Simulation summary

CuNi (space group Pm-3m, cubic), keeping the IrCu lattice by DFT (r2SCAN) → ⟨dNN⟩ 2.558 Å, average distance from the Ni site to its 8 nearest neighbors 2.558 Å
ScSiNO2 (space group Imma, orthorhombic), keeping the LuSiNO2 lattice by hybrid DFT (HSE06) → ⟨dNN⟩ 1.900 Å, average distance from the Sc site to its 5 nearest neighbors 2.235 Å
Ga3PtCd3Ge2 (space group P-62m, hexagonal), keeping the Mg3PtGa3Ge2 lattice by DFT (r2SCAN) → ⟨dNN⟩ 2.636 Å, average distance from the Cd site to its 11 nearest neighbors 2.983 Å
Al4B3As7 (space group R3m, rhombohedral), keeping the Ga4B3As7 lattice by DFT (r2SCAN) → ⟨dNN⟩ 2.214 Å, average distance from the Al site to its 4 nearest neighbors 2.381 Å
NiCoC2 (space group Amm2, orthorhombic), keeping the CoNiB2 lattice by DFT (PBEsol) → ⟨dNN⟩ 1.859 Å, first-shell ⟨d⟩ at the C site 1.979 Å
Ga8Ni3CoY4 (space group Cm, monoclinic) by DFT (r2SCAN) (remark: doubtful) → ⟨dNN⟩ 2.559 Å
Mn4WHf (space group F-43m, cubic), ε = +4.5% along [111], all other strain components zero by DFT (r2SCAN) → ⟨dNN⟩ 2.531 Å, d_min(Hf–first shell) 2.798 Å, longest Hf bond length in the first coordination shell 3.006 Å
Cu2MnSiS3Se (space group Cm), on the lattice of Cu2CdSiS3Se by DFT (r2SCAN) → ⟨dNN⟩ 2.258 Å, average distance from the Mn site to its 4 nearest neighbors 2.502 Å
AlGeNO2 (space group Imma, orthorhombic), keeping the ScGeNO2 lattice by DFT (r2SCAN) → ⟨dNN⟩ 1.975 Å, average distance from the Al site to its 5 nearest neighbors 2.053 Å
Sn2Os (space group I4/mcm, tetragonal), ε = +3% along [100], all other strain components zero by DFT (r2SCAN) → ⟨dNN⟩ 2.827 Å, d_min(Os–first shell) 2.827 Å, longest Os bond length in the first coordination shell 2.877 Å
Al4Ni2IrRu (space group Pmm2, orthorhombic), ε_biax = +2.25% in the (001) plane, all other strains zero by DFT (r2SCAN) → ⟨dNN⟩ 2.528 Å, d_min(Ir–first shell) 2.552 Å, longest Ir bond length in the first coordination shell 3.049 Å
carbonyl sulfide (COS) (space group R3m, rhombohedral), ε_biax = +2% in the (10-10) plane, all other strains zero by HSE06+D3 → ⟨dNN⟩ 1.290 Å, d_min(S–first shell) 1.548 Å, longest S bond length in the first coordination shell 1.548 Å
InScCS (space group P2/m, monoclinic), ε = +1.5% along [001], all other strain components zero by DFT (r2SCAN) → ⟨dNN⟩ 2.428 Å, d_min(S–first shell) 2.692 Å, longest S bond length in the first coordination shell 2.832 Å
MnSrF6 (space group P312, trigonal), keeping the CaMnF6 lattice by DFT (PBEsol) → ⟨dNN⟩ 1.867 Å, average distance from the Sr site to its 6 nearest neighbors 2.344 Å
Bi6S2Te7 (space group C2/m, monoclinic), ε_biax = -4.5% in the (100) plane, all other strains zero by r2SCAN+D3(BJ) → ⟨dNN⟩ 2.912 Å, d_min(Bi–first shell) 2.712 Å, longest Bi bond length in the first coordination shell 3.238 Å
GaAlP2Te4Se4 (space group P1, triclinic), ε = +1% along [100], all other strain components zero by hybrid DFT (HSE06) → ⟨dNN⟩ 2.338 Å, d_min(Se–first shell) 2.216 Å, longest Se bond length in the first coordination shell 2.445 Å
Ba2LaSbO6 (space group Fm-3m), on the lattice of Ba2TbSbO6 by DFT (PBEsol) → ⟨dNN⟩ 2.194 Å, average distance from the La site to its 6 nearest neighbors 2.257 Å
Al2Ga2N3P (space group Cm, monoclinic), ε = +2% along [001], all other strain components zero by DFT (r2SCAN) → ⟨dNN⟩ 1.989 Å, d_min(N–first shell) 1.921 Å, longest N bond length in the first coordination shell 2.188 Å
AlGa4AsP4 (space group Imm2, orthorhombic), [100], [010] shear strain component = +4.5% by hybrid DFT (HSE06) → ⟨dNN⟩ 2.376 Å, d_min(Ga–first shell) 2.371 Å, longest Ga bond length in the first coordination shell 2.428 Å
Ti2MoWAg6Al6 (space group Fmmm), +2.4% uniaxial strain along [010], other dimensions held by DFT (PBEsol) → ⟨dNN⟩ 2.756 Å, d_min(Al–first shell) 2.696 Å, longest Al bond length in the first coordination shell 2.949 Å
MoPt2-type Ni2V, [010], [100] shear strain component = +4.5% by DFT (r2SCAN) → ⟨dNN⟩ 2.457 Å, d_min(V–first shell) 2.468 Å, longest V bond length in the first coordination shell 2.547 Å
Ti3Se4Te2 (space group C2/m, monoclinic), keeping the Hf3Se4Te2 lattice by r2SCAN+D3(BJ) → ⟨dNN⟩ 2.622 Å, average distance from the Ti site to its 6 nearest neighbors 2.672 Å
Na2CsPO4 (space group I-42m, tetragonal), keeping the CsNa2VO4 lattice by DFT (PBEsol) → ⟨dNN⟩ 1.967 Å, average distance from the P site to its 4 nearest neighbors 1.568 Å
Pd5Hf (space group Cmmm, orthorhombic), keeping the MoPd5 lattice by DFT (r2SCAN) → ⟨dNN⟩ 2.744 Å, average distance from the Hf site to its 12 nearest neighbors 2.756 Å